{"compound": "borophosphosilicate glass with three B and two P to 14 Si (modelled as Si28B6P4O75)", "system": "one HF molecule, at one cell's lowest site, centred 2.52 Å from the nearest atom of the undisturbed glass, closest contact H to O 1.61 Å", "method": "r2SCAN+rVV10", "remark": "not checked against measurements; the glass is a bond-switching model; for the intact gas, which may also react with the glass", "solution energy (from the free gas, negative if bound) [eV]": -0.70, "zero-point correction to the solution energy [eV]": 0.07}
{"compound": "aluminum", "space_group": "Fm-3m, #225", "system": "vacancy-trapped boron, B coordinated by 5 Al, vacancy formation energy included, relative to α-rhombohedral boron", "method": "r2SCAN+rVV10 on rescaled r2SCAN geometries", "remark": "not checked against measurements", "solution energy (without zero-point energy) [eV]": 2.17}
{"compound": "hafnium nitride", "space_group": "Fm-3m, #225", "system": "substitutional manganese impurity at the nitrogen site, rich limits from the elemental reference phases or the onset of spontaneous vacancy formation, neglecting secondary compound phases", "method": "PBEsol on r2SCAN geometries", "remark": "not checked against measurements", "solution energy (Hf-rich, Mn from bulk Mn) [eV]": 4.20, "solution energy (N-rich, Mn from bulk Mn) [eV]": 6.10}
{"compound": "organosilicate glass (SiCOH) with one methyl group to three Si (modelled as Si30C10O55H30)", "system": "one Cl2 molecule, at one cell's lowest site, centred 2.6 Å from the nearest atom of the undisturbed glass, closest contact Cl to H 2.91 Å", "method": "rev-vdW-DF2 on r2SCAN+rVV10 geometries", "remark": "not checked against measurements; the glass is a bond-switching model", "solution energy (from the free gas, negative if bound) [eV]": -0.50}
{"compound": "nickel monosilicide", "space_group": "Pnma, #62", "system": "substitutional aluminum impurity at the nickel site", "method": "PBEsol on r2SCAN geometries", "remark": "not checked against measurements", "solution energy (against bulk Al and bulk Ni) [eV]": 2.28}
{"compound": "Al interstitial in carbon-doped oxide (SiCOH) with CH3:Si = 2:3", "system": "q = +2, E_F = E_g/2 above the VBM, average of the lowest-energy sites of all cells", "method": "HSE06 on r2SCAN geometries", "remark": "not checked against measurements; the glass is a bond-switching model", "solution energy (against a free Al atom) [eV]": -0.27}
{"compound": "single interstitial Mo atom in a-Ta75Si25", "system": "largest-void insertion with ionic relaxation, mean of the per-site values", "method": "RPBE on r2SCAN geometries", "remark": "not checked against measurements; a learned potential made the glass", "solution energy (against bulk Mo) [eV]": 1.06}
{"compound": "amorphous SiBCN with 8% H (modelled as Si28B24N54C8H10)", "system": "one N2 molecule, at one cell's lowest site, centred 2.71 Å from the nearest atom of the undisturbed glass, closest contact N to H 2.45 Å", "method": "rev-vdW-DF2 on r2SCAN+rVV10 geometries", "remark": "not checked against measurements; the glass is a bond-switching model; for the intact gas, which may also react with the glass", "solution energy (from the free gas, negative if bound) [eV]": -0.15}
{"compound": "extra Ru atom in organosilicate glass (SiCOH) with CH2 as a quarter of its bridges", "system": "q = +1, E_F = E_g/2 above the VBM, average of the lowest-energy sites of all cells", "method": "r2SCAN", "remark": "not checked against measurements; the glass is a bond-switching model", "solution energy (against bulk Ru) [eV]": 5.11, "solution energy (against a free Ru atom) [eV]": -1.16}
{"compound": "platinum", "space_group": "Fm-3m, #225", "system": "vacancy-trapped oxygen, vacancy creation plus O insertion beside 3 Pt, H2O dissociating to supply O and give off H2", "method": "r2SCAN+rVV10 on rescaled r2SCAN geometries", "remark": "not checked against measurements; run without spin, though r2SCAN would give the crystal moments", "solution energy (without zero-point energy) [eV]": 3.59, "solution energy (with zero-point energy from r2SCAN) [eV]": 3.38}
{"compound": "Si32P4O74 supercell representing PSG with Si/P = 8", "system": "one CO2 molecule, most stable location in one simulation box, center-to-nearest-atom distance in undisturbed glass: 2.7 Å, shortest contact: C···O 2.86 Å", "method": "r2SCAN+rVV10", "remark": "not checked against measurements; the glass is a bond-switching model; bonds of the glass change", "solution energy (from the free gas, negative if bound) [eV]": -0.42, "zero-point correction to the solution energy [eV]": 0.03}
{"compound": "nickel", "space_group": "Fm-3m, #225", "system": "vacancy-trapped hydrogen, FM state, H 5-fold coordinated to Ni, vacancy formation energy included, H chemical potential from H2(g)", "method": "r2SCAN on rescaled RPBE geometries", "remark": "not checked against measurements; this functional tends to overestimate metals' moments", "solution energy (without zero-point energy) [eV]": 1.42, "solution energy (with zero-point energy from RPBE) [eV]": 1.42}
{"compound": "single interstitial Mo atom in a-W39Si23N38", "system": "largest-void insertion with ionic relaxation, mean of the per-site values", "method": "r2SCAN", "remark": "not checked against measurements; a learned potential made the glass; the glass settled further at some sites", "solution energy (against bulk Mo) [eV]": 0.09}
{"compound": "amorphous HfSiO4 network", "system": "one H2O molecule, most stable location in one simulation box, center-to-nearest-atom distance in undisturbed glass: 2.44 Å, shortest contact: H···O 1.57 Å", "method": "rev-vdW-DF2 on r2SCAN+rVV10 geometries", "remark": "not checked against measurements; a learned potential made the glass; bonds of the glass change; for the intact gas, which may also react with the glass", "solution energy (from the free gas, negative if bound) [eV]": -1.25}
{"compound": "amorphous SiO2 of ordinary density, built by bond switching", "system": "one CH4 molecule, at one cell's lowest site, centred 3.34 Å from the nearest atom of the undisturbed glass, closest contact H to O 2.93 Å", "method": "PBE0-D3(BJ) on r2SCAN+rVV10 geometries", "remark": "not checked against measurements; the glass is a bond-switching model", "solution energy (from the free gas, negative if bound) [eV]": -0.34}
{"compound": "hydrogenated amorphous silicon carbide (SiC:H) with 42% H (modelled as Si40C44H60)", "system": "one CH4 molecule, at one cell's lowest site, centred 2.24 Å from the nearest atom of the undisturbed glass, closest contact H to H 2.03 Å", "method": "r2SCAN+rVV10", "remark": "not checked against measurements; the glass is a bond-switching model", "solution energy (from the free gas, negative if bound) [eV]": 0.12, "zero-point correction to the solution energy [eV]": 0.10}
{"compound": "ditungsten carbide", "space_group": "P-31m, #162", "system": "substitutional nickel impurity at the carbon site, lowest-energy inequivalent site", "method": "r2SCAN", "remark": "not checked against measurements", "solution energy (against bulk Ni and diamond) [eV]": 3.52}
{"compound": "nickel monoaluminide", "space_group": "Pm-3m, #221", "system": "substitutional rhodium impurity at the aluminum site, rich limits from the elemental reference phases or the onset of spontaneous vacancy formation, neglecting secondary compound phases", "method": "optB86b-vdW on r2SCAN geometries", "remark": "not checked against measurements", "solution energy (Ni-rich, Rh from bulk Rh) [eV]": -0.14, "solution energy (Al-rich, Rh from bulk Rh) [eV]": 0.92}
{"compound": "interstitial Mg atom in organosilicate glass (SiCOH) with one methyl per three Si atoms", "system": "charge state 0, averaged over the lowest-energy site in each cell", "method": "r2SCAN+rVV10 on r2SCAN geometries", "remark": "not checked against measurements; the glass is a bond-switching model", "solution energy (against bulk Mg) [eV]": 0.60, "solution energy (against a free Mg atom) [eV]": -1.21}
{"compound": "amorphous Al3O3N network", "system": "one H2O molecule, most stable location in one simulation box, center-to-nearest-atom distance in undisturbed glass: 2 Å, shortest contact: H···O 1.42 Å", "method": "r2SCAN+rVV10", "remark": "not checked against measurements; a learned potential made the glass; bonds of the glass change; for the intact gas, which may also react with the glass", "solution energy (from the free gas, negative if bound) [eV]": -0.47, "zero-point correction to the solution energy [eV]": 0.13}
{"compound": "low-k organosilicate glass (SiCOH) with a 2:3 CH3:Si ratio (Si27C18O45H54 supercell)", "system": "one Kr atom, most stable location in one simulation box, center-to-nearest-atom distance in undisturbed glass: 3.06 Å, shortest contact: Kr···H 3.27 Å", "method": "r2SCAN+rVV10", "remark": "not checked against measurements; the glass is a bond-switching model", "solution energy (from the free gas, negative if bound) [eV]": -0.26, "zero-point correction to the solution energy [eV]": 0.01}
{"compound": "single interstitial Al atom in a-Ti35Al15N50", "system": "largest-void insertion with ionic relaxation, mean of the per-site values", "method": "PBEsol on r2SCAN geometries", "remark": "not checked against measurements; a learned potential made the glass", "solution energy (against bulk Al) [eV]": 0.03}
{"compound": "amorphous Al2O3 network", "system": "one Kr atom, most stable location in one simulation box, center-to-nearest-atom distance in undisturbed glass: 2.33 Å, shortest contact: Kr···Al 2.75 Å", "method": "r2SCAN on r2SCAN+rVV10 geometries", "remark": "not checked against measurements; a learned potential made the glass", "solution energy (from the free gas, negative if bound) [eV]": 1.63}
{"compound": "AlMo3", "space_group": "Pm-3n, #223", "system": "V_Al–O complex, Al vacancy creation plus O insertion beside 4 Mo, chemical potentials set by O2 gas and pure aluminum", "method": "PBEsol on rescaled r2SCAN geometries", "remark": "not checked against measurements", "solution energy (without zero-point energy) [eV]": 1.91, "solution energy (with zero-point energy from r2SCAN) [eV]": 1.94}